a-C:H with a hydrogen content of 36 at.% (simulation cell C$_{96}$H$_{54}$), reaction C=C + HF → C(F)-CH of one molecule with one C=C bond, at one 1.35 Å bond picked as typical, with the attacked C bonded to 3 C, and the double bond's other C to 1 H and 2 C at angles of 120° and 124° to the bond, with the molecule beside it, before it reacts | r²SCAN+rVV10 (remark: the glass is a bond-switching model) | partial charge of the attacked carbon from Bader analysis 0.07 e | Bader charge of the double bond's other C -0.11 e | net Bader charge on the reacting molecule's F -0.80 e | atoms-in-molecules (AIM) net charge of the transferred hydrogen 0.76 e